DFT results

an adatom of Si on free-standing monolayer phosphorene by hybrid DFT (HSE06) (remark: not checked against measurements) => binding energy of the free neutral atom to the sheet (positive if bound) 2.73 eV
indium zinc oxide (amorphous, 1 In per 2 Zn), Zn atom (neighbours O at 1.90, 1.91 and 1.94 Å; nearest metal In at 2.97 Å; 1.89 Å from the defect) at an O vacancy with one H 2.0 Å away (charge 0; as H on metal; the missing O was bonded to 2 In and 2 Zn; the metals nearest to the vacant site are Zn at 1.9 Å, In at 2.0 Å, In at 2.2 Å, Zn at 3.0 Å and Zn at 3.3 Å) by DFT (r2SCAN) (remark: not checked against measurements; a learned potential made the glass; it may ionize in a larger cell; the isotropic part lacks core polarization; this form is never the stable one in HSE06) => isotropic value of the ⁶⁷Zn hyperfine A tensor 62.5 MHz, smallest-magnitude ⁶⁷Zn A-tensor principal component 55.9 MHz, intermediate-magnitude principal component of the zinc-67 hyperfine interaction 57.9 MHz, zinc-67 principal hyperfine parameter A of largest magnitude 73.7 MHz
InGaZnO₄ in a low-density amorphous state at 5.24 g/cm³, O atom (of a hydroxyl; neighbours Ga at 1.94 Å (which has 5 O), In at 2.31 Å (6 O); H at 0.968 Å; 0.97 Å from the defect) at interstitial H (charge +1; as a hydroxyl; nearest metals Ga at 2.4 Å, Ga at 2.6 Å, In at 2.8 Å, In at 3.1 Å and Zn at 3.3 Å) by LAK with a full core hole on r²SCAN geometries (remark: such values missed their lab check; a learned potential made the glass; includes a lasting rearrangement of the glass) => oxygen K-edge absorption threshold shift ΔE relative to the same atom in the absence of the defect 2.01 eV, shift in the center of gravity of the O K-edge absorption relative to the same atom without the defect 0.83 eV
gas-phase reaction Mo(N(CH3)2)4 + cyclo[OSiH2OSiH2] → Mo(OSiH2OSiH2N(CH3)2)(N(CH3)2)3, second reactant: a molecular model of a siloxane ring of two Si; surface modeled: silica by ωB97X-D3(BJ) => entropy change of the reaction at 298 K and 1 bar -152.3 J/(mol K), ΔZPE_rxn 8.8 kJ mol⁻¹
bare Co(0001), C atom (bonded to H, 2 C and Ru, and to Co of the surface) of intact adsorbed RuCp2, coverage 1.19 per nm² by r²SCAN ΔSCF on r²SCAN+rVV10 geometries (remark: its lab check passed, but had no case like this; partly dissociated, with a bond stretched by over 18%; at best metastable, as a reacted form is lower) => C 1s core-level binding energy (CLBE, Fermi-level reference, aligned to one measured peak) 284.15 eV
RhAl in Pm-3m, substitutional vanadium impurity at the Rh site by optB86b-vdW on r²SCAN geometries (remark: not checked against measurements) => solution energy of V relative to bulk V and bulk Rh 2.15 eV
clean Si₀.₅Ge₀.₅(001)-2×1, band of the rock of GeH3 bonded to Si (mixed with the motion of the slab's own bonds; 2 modes per cell) at the reacting site after the step GeH4(g) → GeH3* + H* (at the two atoms of one dimer (bare Si and bare Si)), 2.5 nm² cell by rev-vdW-DF2 (remark: not checked against measurements; the product may have lower forms) => IIR per cell (E ⊥ surface) 1.2 km/mol
bond-breaking step CH₃OH* → CH₂OH* + hydrogen adatom on molybdenum (321) with a preadsorbed (CH₃)₃CN density of 3.0 nm⁻², 1.67 nm² cell by RPBE//rev-vdW-DF2 (remark: the layer has a lower arrangement that the search missed; the layer rearranges into a higher form than its reference, and a lower one may exist; the search may have missed a lower arrangement of the layer) => forward activation barrier from the adsorbed reactant 1.33 eV, reverse activation barrier from the separately adsorbed products 1.94 eV
cyclo[CCCH₂CH₂CCHCH₂CH]* → cyclo[CCCH₂CH₂CCCH₂CH]* + H* on Ir(100) by non-spin-polarized r²SCAN+rVV10//rev-vdW-DF2 in VASP (remark: the same calculation in rev-vdW-DF2 missed its lab check; these minima needn't be the lowest) => forward Eb with the local minimum just ahead of the TS on the path as initial state 0.048 eV, reverse activation barrier from the local minimum immediately after the transition state 0.804 eV
TiSi₂ in Cmcm, substitutional Ga impurity at the Si site (Ga(Si)), the lowest of the inequivalent sites by optB86b-vdW on r²SCAN geometries (remark: not checked against measurements) => solution energy of Ga relative to bulk Ga and bulk Si 0.05 eV
adsorbate-free Al(111) surface, ordered monolayer of the carboxylic acid C12H24O2 (R-COOH → RCOO* + ½ H2, R = undecyl) by optB88-vdW on rev-vdW-DF2 geometries (remark: not checked against measurements; a thicker slab binds a little more weakly; a small difference, which magnifies errors) => differential reaction energy per molecule from 3.63 to 4.15 molecules/nm² (negative = favorable) -3.4 eV, differential reaction energy per molecule from 4.15 to 4.84 molecules/nm² (negative = favorable) -3.1 eV
In_i near the a-HfO₂/a-InGaZn₄O₇ interface, 4.4 Å into the amorphous InGaZn4O7 from interface 1, bonded to 5 O at charge +3, Fermi level at the VBM of amorphous InGaZn4O7, against tetragonal In by HISS (remark: one site in one model; includes a wider rearrangement of the stack; the defect moves or rebonds away from this site; not converged with the cell's size; a hybrid's energy for a metal is a doubtful reference; not checked against measurements) => ΔEf, charge state +3 -7.85 eV